* CoPt3, (111) surface slab, about 11 Å thick: HSE03 calculated band gap 0.00 eV
* Mg2Hg3Te5 in No. 22: HISS calculated band gap 1.33 eV
* CdS in P42/mnm, (110) surface, 7.5 Å film: HSE06 calculated band gap 0.00 eV; vs experiment: bulk CdS (greenockite, P63mc): band gap = 2.4 eV
* V2OH2F2 in No. 15: HSE06 calculated band gap 2.73 eV
* TaVGe in No. 62, (010) slab, 6.8 Å film: HSE06 calculated band gap 0.00 eV
* CeO in Fm-3m, (001) surface, 14.8 Å film: HSE03 calculated band gap 0.00 eV
* In2CoNiSb2, (11-20) surface slab, about 9 Å thick ({110} on the underlying cubic axes): HSE06 calculated band gap 0.00 eV
* Cs2MgI4 in No. 139, (100) slab, 14.5 Å film: HSE03 calculated band gap 3.02 eV